First-principles data

r²SCAN+rVV10 predicts that the reaction MoO2Cl2 → MoO2Cl* + Cl* at a full inhibitor layer of trimethylamine (bound by NMe3 → C3H8N* + ½ H2; 3.3 per nm²), less one molecule per cell, on bare Mo(110) (1.54 nm² cell) (remark: an unconfirmed saddle) has a reacting Mo-Cl distance at the transition state (shorter of two) of 2.63 Å, a transition-state Mo-Cl distance of the reacting pairs, longer of the two of 3.34 Å and a transition-state Mo–Mo distance between the reacting atoms of 2.53 Å.

r²SCAN+rVV10 gives the reaction MoCl5 → MoCl4* + Cl* at a full inhibitor layer of acetylacetone (enol) (bound by Hacac → C5H7O2* + ½ H2; 2.4 per nm²) on clean Pt(111) surface (cell footprint 1.67 nm²) (remark: a surface atom is drawn up, over an unknown barrier; an unconfirmed saddle; the inhibitors move aside, over an unknown barrier) a r‡(Mo–Cl) for the reacting atoms of 2.31 Å, a r‡(Mo–Pt) for the reacting atoms of 3.34 Å and a r‡(Cl–Pt) for the reacting atoms of 2.92 Å.

r²SCAN+rVV10 gives the reaction MoCl5 → MoCl4* + Cl* at a full inhibitor layer of acetylacetone (enol) (bound by Hacac → C5H7O2* + ½ H2; 2.7 per nm²), less one molecule per cell, on clean Co(0001) surface (cell footprint 1.47 nm²) a r‡(Mo–Cl) for the reacting atoms of 3.03 Å and a r‡(Cl–Co) for the reacting atoms of 2.30 Å.

r²SCAN+rVV10 gives the reaction MoO2Cl2 → MoO2Cl* + Cl* at a full inhibitor layer of acetylacetone (enol) (bound by Hacac → C5H7O2* + ½ H2; 3.4 per nm²) on pristine (100) surface of TiN (cell footprint 1.78 nm²) a r‡(Mo–Cl) for the reacting atoms of 3.45 Å and a r‡(Cl–Ti) for the reacting atoms of 2.35 Å.

r²SCAN+rVV10 predicts that the reaction MoCl5 → MoCl4* + Cl* at a full inhibitor layer of (dimethylamino)trimethylsilane (bound by SiMe3(NMe2) → SiC5H14N* + ½ H2; 1.9 per nm²), less one molecule per cell, on clean Ru(0001) surface (cell footprint 1.57 nm²) has a r‡(Mo–Cl) for the reacting atoms of 3.24 Å and a r‡(Cl–Ru) for the reacting atoms of 2.56 Å.

r²SCAN+rVV10 predicts that the reaction MoOCl4 → MoOCl3* + Cl* at a full inhibitor layer of (dimethylamino)trimethylsilane (bound by SiMe3(NMe2) → SiC5H14N* + ½ H2; 2.0 per nm²), less one molecule per cell, on clean W(110) surface (cell footprint 1.48 nm²) has a r‡(Mo–Cl) for the reacting atoms of 2.95 Å and a r‡(Cl–W) for the reacting atoms of 2.48 Å.

r²SCAN+rVV10 gives the reaction MoCl5 → MoCl4* + Cl* at a full inhibitor layer of acetic acid (bound by AcOH → C2H3O2* + H*; 3.2 per nm²), less one molecule per cell, on bare C54 TiSi2(001) surface (cell footprint 1.57 nm²) (remark: the slab has a lower form) a r‡(Mo–Cl) for the reacting atoms of 3.34 Å, a r‡(Mo–Si) for the reacting atoms of 2.56 Å and a r‡(Cl–Ti) for the reacting atoms of 2.49 Å.